Calculated properties

Co (P63/mmc), cleavage through a sheet of interstitial H in the (0001) plane, 19.12 H per nm² or 1 per primitive cell of the plane, neutral cell, cut between atomic planes 1.98 Å apart; PBEsol; cleavage stress σ at an opening of 0.25 Å (unrelaxed) 25.4 GPa; cleavage stress σ at an opening of 0.45 Å (unrelaxed) 30.6 GPa; cleavage stress σ at an opening of 0.65 Å (unrelaxed) 28.6 GPa; cleavage stress σ at an opening of 0.9 Å (unrelaxed) 22.7 GPa; cleavage stress σ at an opening of 1.4 Å (unrelaxed) 10.9 GPa; cleavage stress σ at an opening of 2.2 Å (unrelaxed) 2.65 GPa
niobium carbide (NbC) (Fm-3m, No. 225), cleavage on the (100) plane, interlayer spacing 2.24 Å at the cut, mixed Nb/C termination on both faces; r2SCAN; cleavage stress σ at an opening of 1.05 Å (unrelaxed) 17.2 GPa; cleavage stress σ at an opening of 1.4 Å (unrelaxed) 10.4 GPa; cleavage stress σ at an opening of 1.9 Å (unrelaxed) 5.12 GPa; cleavage stress σ at an opening of 2.6 Å (unrelaxed) 2.20 GPa; cleavage stress σ at an opening of 3.6 Å (unrelaxed) 0.71 GPa
Cu (Fm-3m, No. 225), cleavage through a sheet of Pt on Cu sites in the (111) plane, 4.52 Pt atoms/nm² (1 per 4 primitive surface cells), charge-neutral supercell, cleaved between atomic layers 2.06 Å apart; r2SCAN; cleavage stress σ at an opening of 0.25 Å (unrelaxed) 19.3 GPa; cleavage stress σ at an opening of 0.45 Å (unrelaxed) 22.3 GPa; cleavage stress σ at an opening of 0.65 Å (unrelaxed) 21.0 GPa; cleavage stress σ at an opening of 0.9 Å (unrelaxed) 17.2 GPa; cleavage stress σ at an opening of 1.4 Å (unrelaxed) 9.92 GPa; cleavage stress σ at an opening of 2.2 Å (unrelaxed) 3.64 GPa
Si (Fd-3m, No. 227), cleavage through a sheet of Sn on Si sites in the (111) plane, 1.95 Sn atoms/nm² (1 per 4 primitive surface cells), charge-neutral supercell, cleaved between atomic layers 2.36 Å apart; r2SCAN; cleavage stress σ at an opening of 0.25 Å (unrelaxed) 16.3 GPa; cleavage stress σ at an opening of 0.45 Å (unrelaxed) 20.6 GPa; cleavage stress σ at an opening of 0.61 Å (unrelaxed) 21.3 GPa; cleavage stress σ at an opening of 0.65 Å (unrelaxed) 21.2 GPa; cleavage stress σ at an opening of 0.9 Å (unrelaxed) 19.7 GPa; cleavage stress σ at an opening of 1.4 Å (unrelaxed) 13.3 GPa
nickel silicide (NiSi) (Pnma, No. 62), cleavage on the (010) plane, MnP-type cell with c > a > b, cleaved at a 1.67 Å layer spacing, leaving Ni and Si atoms topmost on each of the two surfaces; r2SCAN; cleavage stress σ at an opening of 0.15 Å (unrelaxed) 16.1 GPa; cleavage stress σ at an opening of 0.3 Å (unrelaxed) 26.0 GPa; cleavage stress σ at an opening of 0.45 Å (unrelaxed) 30.6 GPa; cleavage stress σ at an opening of 0.6 Å (unrelaxed) 31.9 GPa; cleavage stress σ at an opening of 0.8 Å (unrelaxed) 29.1 GPa; cleavage stress σ at an opening of 1.05 Å (unrelaxed) 23.5 GPa
C (Fd-3m, No. 227), cleavage on the (100) plane, fracture between adjacent planes of atoms initially 0.89 Å apart; r2SCAN; cleavage stress σ at an opening of 0.15 Å (unrelaxed) 108.6 GPa; cleavage stress σ at an opening of 0.3 Å (unrelaxed) 177.8 GPa; cleavage stress σ at an opening of 0.45 Å (unrelaxed) 213.3 GPa; cleavage stress σ at an opening of 0.56 Å (unrelaxed) 222.6 GPa; cleavage stress σ at an opening of 0.6 Å (unrelaxed) 222.7 GPa; cleavage stress σ at an opening of 0.8 Å (unrelaxed) 137.2 GPa
magnesium oxide (MgO) (Fm-3m, No. 225), cleavage on the (211) plane, interlayer spacing 0.86 Å at the cut, mixed Mg/O termination on both faces; r2SCAN; cleavage stress σ at an opening of 0.15 Å (unrelaxed) 22.8 GPa; cleavage stress σ at an opening of 0.3 Å (unrelaxed) 37.0 GPa; cleavage stress σ at an opening of 0.45 Å (unrelaxed) 45.0 GPa; cleavage stress σ at an opening of 0.6 Å (unrelaxed) 48.6 GPa; cleavage stress σ at an opening of 0.71 Å (unrelaxed) 49.3 GPa; cleavage stress σ at an opening of 0.8 Å (unrelaxed) 48.9 GPa
sodium chloride (NaCl) (Fm-3m, No. 225), cleavage on the (210) plane, interlayer spacing 1.25 Å at the cut, mixed Na/Cl termination on both faces; r2SCAN; cleavage stress σ at an opening of 1.05 Å (unrelaxed) 3.44 GPa; cleavage stress σ at an opening of 1.4 Å (unrelaxed) 2.58 GPa; cleavage stress σ at an opening of 1.9 Å (unrelaxed) 1.64 GPa; cleavage stress σ at an opening of 2.6 Å (unrelaxed) 0.74 GPa; cleavage stress σ at an opening of 3.6 Å (unrelaxed) 0.02 GPa
lithium fluoride (LiF) (Fm-3m, No. 225), cleavage on the (100) plane, interlayer spacing 1.99 Å at the cut, mixed Li/F termination on both faces; r2SCAN; cleavage stress σ at an opening of 0.15 Å (unrelaxed) 6.71 GPa; cleavage stress σ at an opening of 0.3 Å (unrelaxed) 8.91 GPa; cleavage stress σ at an opening of 0.45 Å (unrelaxed) 8.32 GPa; cleavage stress σ at an opening of 0.6 Å (unrelaxed) 6.72 GPa; cleavage stress σ at an opening of 0.8 Å (unrelaxed) 5.70 GPa; cleavage stress σ at an opening of 1.05 Å (unrelaxed) 4.34 GPa
WSe2 (P63/mmc), cleavage on the (0001) plane, 2H polytype, cut between atomic planes 3.25 Å apart, with Se outermost on both sides; r2SCAN+rVV10; cleavage stress σ at an opening of 0.15 Å (unrelaxed) 0.86 GPa; cleavage stress σ at an opening of 0.3 Å (unrelaxed) 1.36 GPa; cleavage stress σ at an opening of 0.45 Å (unrelaxed) 1.62 GPa; cleavage stress σ at an opening of 0.6 Å (unrelaxed) 1.71 GPa; cleavage stress σ at an opening of 0.7 Å (unrelaxed) 1.72 GPa; cleavage stress σ at an opening of 0.8 Å (unrelaxed) 1.71 GPa
Al (Fm-3m, No. 225), cleavage through a sheet of interstitial He in the (111) plane, 3.63 He atoms/nm² (1 per 4 primitive surface cells), charge-neutral supercell, cleaved between atomic layers 2.30 Å apart; r2SCAN (remark: the guests by themselves already part the crystal); cleavage stress σ at an opening of 2.2 Å (unrelaxed) 1.01 GPa
barium fluoride (BaF2) (Fm-3m, No. 225), cleavage on the (110) plane, C1 (fluorite) structure, split between adjacent atomic planes spaced 2.19 Å, Ba and F in the top layer of each half; r2SCAN; cleavage stress σ at an opening of 0.15 Å (unrelaxed) 4.28 GPa; cleavage stress σ at an opening of 0.3 Å (unrelaxed) 6.52 GPa; cleavage stress σ at an opening of 0.45 Å (unrelaxed) 7.42 GPa; cleavage stress σ at an opening of 0.55 Å (unrelaxed) 7.54 GPa; cleavage stress σ at an opening of 0.6 Å (unrelaxed) 7.51 GPa; cleavage stress σ at an opening of 0.8 Å (unrelaxed) 6.93 GPa
Ti-Al compound TiAl3 (I4/mmm, No. 139), cleavage on the (110) plane, D022 structure, cut between atomic planes 1.35 Å apart, with Al outermost on one side and Ti and Al on the other; r2SCAN (remark: r2SCAN probably overstates the clean faces' magnetism); cleavage stress σ at an opening of 0.15 Å (unrelaxed) 13.4 GPa; cleavage stress σ at an opening of 0.3 Å (unrelaxed) 20.9 GPa; cleavage stress σ at an opening of 0.45 Å (unrelaxed) 24.7 GPa; cleavage stress σ at an opening of 0.6 Å (unrelaxed) 25.9 GPa; cleavage stress σ at an opening of 0.8 Å (unrelaxed) 25.1 GPa; cleavage stress σ at an opening of 1.05 Å (unrelaxed) 21.8 GPa
titanium silicide (TiSi2) (Fddd, No. 70), cleavage on the (010) plane, C54 cell with b < a < c, bulk layer spacing d = 1.20 Å at the cleavage plane, two mixed Ti–Si surfaces; r2SCAN; cleavage stress σ at an opening of 1.4 Å (unrelaxed) 15.2 GPa; cleavage stress σ at an opening of 1.9 Å (unrelaxed) 7.32 GPa; cleavage stress σ at an opening of 2.6 Å (unrelaxed) 2.97 GPa; cleavage stress σ at an opening of 3.6 Å (unrelaxed) 0.86 GPa
titanium carbide (TiC) (Fm-3m, No. 225), cleavage on the (110) plane, interlayer spacing 1.53 Å at the cut, mixed Ti/C termination on both faces; r2SCAN; cleavage stress σ at an opening of 0.15 Å (unrelaxed) 28.9 GPa; cleavage stress σ at an opening of 0.3 Å (unrelaxed) 45.3 GPa; cleavage stress σ at an opening of 0.45 Å (unrelaxed) 52.7 GPa; cleavage stress σ at an opening of 0.6 Å (unrelaxed) 54.2 GPa; cleavage stress σ at an opening of 0.8 Å (unrelaxed) 51.1 GPa; cleavage stress σ at an opening of 1.05 Å (unrelaxed) 43.4 GPa
strontium titanium oxide (SrTiO3) (Pm-3m, No. 221), cleavage on the (100) plane, cubic perovskite structure, cut between atomic planes 1.95 Å apart, with Sr and O outermost on one side and Ti and O on the other; r2SCAN (remark: in r2SCAN the structure is unstable, or nearly so, even before it's strained); cleavage stress σ at an opening of 0.15 Å (unrelaxed) 14.1 GPa; cleavage stress σ at an opening of 0.3 Å (unrelaxed) 19.8 GPa; cleavage stress σ at an opening of 0.45 Å (unrelaxed) 21.0 GPa; cleavage stress σ at an opening of 0.6 Å (unrelaxed) 20.1 GPa; cleavage stress σ at an opening of 0.8 Å (unrelaxed) 17.3 GPa; cleavage stress σ at an opening of 1.05 Å (unrelaxed) 13.4 GPa
Al2O3 (R-3c), cleavage on the (0001) plane, corundum-type structure, cut between atomic planes 0.48 Å apart, with Al outermost on both sides; r2SCAN; cleavage stress σ at an opening of 0.15 Å (unrelaxed) 30.4 GPa; cleavage stress σ at an opening of 0.3 Å (unrelaxed) 47.1 GPa; cleavage stress σ at an opening of 0.45 Å (unrelaxed) 54.2 GPa; cleavage stress σ at an opening of 0.54 Å (unrelaxed) 55.1 GPa; cleavage stress σ at an opening of 0.6 Å (unrelaxed) 54.7 GPa; cleavage stress σ at an opening of 0.8 Å (unrelaxed) 50.4 GPa
Mo (Im-3m), cleavage through a sheet of interstitial H in the (100) plane, 10.07 H per nm² or 1 per primitive cell of the plane, neutral cell, cut between atomic planes 1.58 Å apart; r2SCAN (remark: r2SCAN probably overstates the clean faces' magnetism); cleavage stress σ at an opening of 0.25 Å (unrelaxed) 25.9 GPa; cleavage stress σ at an opening of 0.45 Å (unrelaxed) 33.6 GPa; cleavage stress σ at an opening of 0.65 Å (unrelaxed) 35.0 GPa; cleavage stress σ at an opening of 0.9 Å (unrelaxed) 32.8 GPa; cleavage stress σ at an opening of 1.4 Å (unrelaxed) 23.7 GPa; cleavage stress σ at an opening of 2.2 Å (unrelaxed) 10.7 GPa
aluminum nitride (AlN) (P63mc, No. 186), cleavage through a sheet of interstitial N in the (10-10) plane, wurtzite, 1.62 N/nm² (1 per 4 primitive surface cells), charge-neutral cell, cleaved between atomic planes 1.79 Å apart, both surfaces terminated by Al and N; r2SCAN; cleavage stress σ at an opening of 0.25 Å (unrelaxed) 38.4 GPa; cleavage stress σ at an opening of 0.45 Å (unrelaxed) 44.8 GPa; cleavage stress σ at an opening of 0.65 Å (unrelaxed) 42.4 GPa; cleavage stress σ at an opening of 0.9 Å (unrelaxed) 35.0 GPa; cleavage stress σ at an opening of 1.4 Å (unrelaxed) 19.5 GPa; cleavage stress σ at an opening of 2.2 Å (unrelaxed) 6.20 GPa
Zn (P63/mmc), cleavage on the (0001) plane, cut between atomic planes 2.46 Å apart; r2SCAN; cleavage stress σ at an opening of 1.4 Å (unrelaxed) 2.71 GPa; cleavage stress σ at an opening of 1.9 Å (unrelaxed) 2.11 GPa; cleavage stress σ at an opening of 2.6 Å (unrelaxed) 1.38 GPa; cleavage stress σ at an opening of 3.6 Å (unrelaxed) 0.21 GPa